First-principles data

- monoclinic C6H6AgBF4N4 in #7, electrons: r2SCAN+SOC thermopower S with 1e+18 carriers/cm³ at 600 K -737 μV/K, thermopower S with 1e+19 carriers/cm³ at 600 K -539 μV/K, thermopower S with 1e+20 carriers/cm³ at 600 K -340 μV/K, thermopower S with 1e+21 carriers/cm³ at 600 K -144 μV/K
- rhombohedral Mg2InNbO6 in #146: DFT-r2SCAN dimensionless Fröhlich coupling strength for electrons 2.85, electron polaron binding energy Ep 233 meV, polaron-renormalized electron effective mass 2.6 mₑ, dimensionless Fröhlich hole–phonon coupling constant 3.81, h⁺ polaron binding energy 316 meV, m_pol (holes) 5.6 mₑ
- triclinic ZnGa2TeSe3 in #1: r2SCAN+rVV10 and r2SCAN strongest IR peak position 231 cm^-1, intensity of the strongest IR band 211 km/mol, total infrared absorption intensity 1307 km/mol, highest polar LO phonon frequency 268 cm^-1
- monoclinic KLaGeS4 in #4, electrons: r2SCAN+SOC peak relaxation-time-normalized power factor at 300 K 8.3 ×10¹⁰ W/(m K² s), peak relaxation-time-normalized power factor at 600 K 16 ×10¹⁰ W/(m K² s), peak relaxation-time-normalized power factor at 900 K 19 ×10¹⁰ W/(m K² s)
- orthorhombic LiSr2Ge3 in #69: r2SCAN+SOC (remark: The undoped crystal's own electrons and holes change the coefficient by 10 μV/K or more up to 10²⁰ per cm³ at 300 K, up to 10²¹ at 600 K and up to 10²¹ at 900 K, and the second set's often at heavier doping and lower temperature too. Those values, of which some even have their sign reversed, hang on the overlap, and on giving electrons and holes the same relaxation time. r2SCAN can close a real gap. HSE06 gives these bands no gap) intrinsic thermopower at 300 K -7 μV/K, intrinsic thermopower at 600 K -19 μV/K, intrinsic thermopower at 900 K -28 μV/K
- BaGeSiS4 in P21/m, at 600 K: r2SCAN+rVV10 phonon thermal conductivity along the a axis 0.89 W m⁻¹ K⁻¹, b-axis lattice thermal conductivity 1.4 W m⁻¹ K⁻¹, κ_lat (c axis) 0.72 W m⁻¹ K⁻¹
- orthorhombic CH5FO4PSc in #19: r2SCAN+rVV10 (remark: without LO-TO splitting) ω_max(Γ) 3653 cm^-1
- orthorhombic germanium(IV) sulfide in #43, for T = 300 K: r2SCAN+rVV10 median group velocity of heat-carrying phonons along the direction of highest thermal conductivity 1.5 km s⁻¹, median τ of heat-carrying phonons along the κ_max direction 7.3 ps